Calculated properties

Crystal & Symmetry & System & Method & Remark & Result \\
\hline
LiC12 & P6/mmm & sheet, 1 layer & PBE+D4 & doubtful: it includes the strain energy of another functional's geometry & enthalpy of formation -0.03 eV per atom \\
Mg$_{7}$ZnO$_{8}$ & P2/m & neutral Mg vacancy defect (site 2 of 5), periodic cell with 32 atoms & WC & - & net μ$_{spin}$ per cell 2 Bohr magnetons; maximum local spin moment 0.278 Bohr magnetons \\
HfZr$_{3}$ & P$\bar{6}$m2 & (11$\bar{2}$0) surface, 6.4 Å slab & r²SCAN & - & electronic density of states near the Fermi level (within about 0.2 eV) 1.330 states/eV per atom \\
ZrPtSi & Pnma & neutral N interstitial, 24-atom cell, from the pure elements & GGA-PBE & - & formation energy E$_{f}$ 0.50 eV \\
TiO$_{2}$ & - & thin film exposing the (100) face, roughly 9 Å in thickness, outermost O sites occupied by Te & GGA-PBEsol & - & electronic density of states near the Fermi level (within about 0.2 eV) 0.427 states/eV per atom \\
TlGaAlP$_{3}$ & Imm2 & - & LDA & - & theoretical band-gap energy 0.62 eV \\
hexagonal ReB$_{2}$ & P6$_{3}$/mmc & (10$\bar{1}$0) surface, 10.1 Å slab & GGA-PBE & - & work function Φ 4.75 eV \\
hexagonal LaCl3 & P63/m & (0001) surface, 4.3 Å film & PET-OMat-S (machine-learned potential) & - & surface energy 0.07 J/m^2 \\